crystal & case & theory & remark & E_TS(covered) − E_TS(clean), both relative to the gas phase [eV] \\
\hline
the reaction Ti(N(CH3)2)2Cl2* + H* → Ti(N(CH3)2)2Cl* + HCl* on Al-terminated γ-TiAl(110) precovered with 6.6 H per nm² & 1.37 nm² cell & r2SCAN+rVV10//rev-vdW-DF2 & the same calculation in rev-vdW-DF2 missed its lab check on clean surfaces' barriers; the layer has a lower arrangement that the search missed; the layer rearranges into a lower form than its reference; only an estimate, as no saddle converged; the slab's lower magnetic state isn't used & -0.38 \\
the reaction AlH3(N(CH3)3)* → AlH2(N(CH3)3)* + H* on Ir(111) precovered with 1.9 hfac per nm² & 1.61 nm² cell, hfac: hexafluoroacetylacetonate & RPBE//rev-vdW-DF2 & the clean surface's value is doubtful; the clean surface's cell may differ in width & 0.28 \\
the reaction Ti(N(CH3)2)4* → Ti(CH3NCH2)(N(CH3)2)3* + H* on Si-terminated C54-TiSi2(111) precovered with 8.8 Si per nm² & 1.82 nm² cell & RPBE//rev-vdW-DF2 & the search may have missed a lower arrangement of the layer; the clean surface was searched harder than the layer; it binds differently on the clean surface & -0.36 \\
cleavage of Si₃H₈* into SiH₃SiH₂SiH₂* + H* on a CoSi₂(111) slab terminated by Si and pre-covered by 1.3 diisopropylacetamidinate per nm² & 1.49 nm² cell, iPr-amd: N,N'-diisopropylacetamidinate & optB88-vdW//rev-vdW-DF2 & the same calculation in rev-vdW-DF2 missed its lab check on clean surfaces' barriers; the clean surface's cell may differ in width; the clean surface's value is doubtful & 0.39 \\
*CH₃CH₂OH → *CH₃CHOH + *H on Rh(111) predosed with fluorine to 9.9 atoms nm⁻² & supercell area of 1.01 nm² & RPBE//rev-vdW-DF2 & it binds differently on the clean surface & -0.17 \\
elementary step Si₃H₈* → SiH₃SiH₂* + SiH₃* over the Si termination of TaSi₂(10-12) covered by an additional 11.8 Si atoms per nm² & supercell area of 1.53 nm² & rev-vdW-DF2 & this method missed its lab check on clean surfaces' barriers; it binds differently on the clean surface; the clean surface's value is doubtful & 1.55 \\
reaction MoO(PhEt)* → Mo(PhEt)* + O* on Mo(321) precovered with 13.2 O per nm² & 1.67 nm² cell, PhEt: ethylbenzene & rev-vdW-DF2 & this method missed its lab check on clean surfaces' barriers; the layer has a lower arrangement that the search missed; the barrier may be too high, as the path starts above the reactants' lowest state; the clean surface was searched harder than the layer; it binds differently on the clean surface & 2.00 \\
elementary step N(CH₃)₂* → CH₃NCH₂* + H* on the Si-terminated (110) surface of Mo₃Si at a preadsorbed Si coverage of 11.8 nm⁻² & supercell area of 1.35 nm² & rev-vdW-DF2 & this method missed its lab check on clean surfaces' barriers; the barrier may be too low, as DFT didn't follow the whole path & 0.40 \\
decomposition of Co(CO)₃(NO)* to Co(CO)₃* + NO* on H-covered Al/Co-terminated CoAl(110) at 4.4 H/nm² & supercell area of 0.91 nm² & optB88-vdW//rev-vdW-DF2 & the same calculation in rev-vdW-DF2 missed its lab check on clean surfaces' barriers; the program warned about an electronic state; the clean surface's value is doubtful & 0.65 \\
decomposition of Co(CH₂CHCH₂)(CO)₃* to Co(CH₂CHCH)(CO)₃* + H* over Co/Si-terminated CoSi(100) in the presence of preadsorbed atomic iodine (5.1 atoms/nm²) & supercell area of 1.56 nm² & optB88-vdW//rev-vdW-DF2 & the same calculation in rev-vdW-DF2 missed its lab check on clean surfaces' barriers; it binds differently on the clean surface & 2.80 \\
reaction WCl₅* → WCl₄* + Cl* on Si-terminated tetragonal WSi₂(112) precovered with 4.8 CH₃ per nm² & supercell area of 1.24 nm² & r2SCAN+rVV10//rev-vdW-DF2 & the same calculation in rev-vdW-DF2 missed its lab check on clean surfaces' barriers; the surface itself rearranges; the layer rearranges into a higher form than its reference, and a lower one may exist; getting through the layer probably has a higher barrier; it binds differently on the clean surface & 3.38 \\
decomposition of NiCl₂* to NiCl* + Cl* over Ni/Si-terminated NiSi(111) in the presence of preadsorbed atomic iodine (5.2 atoms/nm²) & supercell area of 1.16 nm² & optB88-vdW//rev-vdW-DF2 & the same calculation in rev-vdW-DF2 missed its lab check on clean surfaces' barriers; the barrier may be too high, as the path starts above the reactants' lowest state; the saddle has no imaginary mode on a rigid slab; the layer rearranges into a higher form than its reference, and a lower one may exist; the saddle is mainly another motion than the bond's breaking & 1.52 \\
reaction Ru(CH2CHCHCH2)(PhEt)* → Ru(cyclo[C(CH2CH2)CHCHCHCHCH])(CH2CHCHCH2)* + H* on Ru(10-15) precovered with 5.9 O per nm² & 1.69 nm² cell, PhEt: ethylbenzene & r2SCAN+rVV10//rev-vdW-DF2 & the same calculation in rev-vdW-DF2 missed its lab check on clean surfaces' barriers; the layer rearranges into a higher form than its reference, and a lower one may exist; the search may have missed a lower arrangement of the layer; it binds differently on the clean surface & 1.67 \\
reaction AlH(CH3)2* → AlH(CH3)* + CH3* on Al-terminated RuAl(100) precovered with 1.9 chd per nm² & 1.61 nm² cell, chd: 1,3-cyclohexadiene & optB88-vdW//rev-vdW-DF2 & the same calculation in rev-vdW-DF2 missed its lab check on clean surfaces' barriers; the clean surface's cell may differ in width & 0.21 \\
SiHCl₃* → SiCl₃* + H* on a RuSi(110) slab (CsCl type, Ru/Si-terminated) with a preadsorbed O coverage of 12.3 nm⁻² & supercell area of 0.97 nm² & r2SCAN+rVV10//rev-vdW-DF2 & the same calculation in rev-vdW-DF2 missed its lab check on clean surfaces' barriers; the layer has a lower arrangement that the search missed; the barrier may be too high, as the path starts above the reactants' lowest state; the surface itself rearranges; counts from the reactant's rearranged layer; the top may be too high, as its layer is in a higher form than the reactant's; the search may have missed a lower arrangement of the layer; may include a further rebuilding of the surface; the clean surface's value is doubtful & 1.52 \\
the reaction SiH3N(CH3)2* → SiH2N(CH3)2* + H* on Si-terminated tetragonal MoSi2(112) precovered with 8.1 Cl per nm² & 1.24 nm² cell & r2SCAN+rVV10//rev-vdW-DF2 & the same calculation in rev-vdW-DF2 missed its lab check on clean surfaces' barriers; the layer has a lower arrangement that the search missed; the saddle has no imaginary mode on a rigid slab; the surface itself rearranges; may include a further rebuilding of the surface; it binds differently on the clean surface & 2.02 \\